Simulation summary

GAM gives the (11-20) surface plane of SrMg2Zn2In2 in R-3m, #166 (9.2 Å thick) a work function of 3.60 eV. DFT-PBEsol predicts that the (11-20) surface plane of IrB3 in P-6m2, #187 (7.3 Å thick) has a work function of 5.50 eV. DFT-r2SCAN gives a (100) slab of Sc5SiSe4 (film thickness ~9 Å, {310}-oriented with respect to the parent cubic axes, Te in place of the outermost Se) a work function of 3.40 eV. rev-vdW-DF2 predicts that the (10-11) surface plane of La2Pd6Sn in P-3m1, #164 (7.7 Å thick) has a work function of 3.09 eV.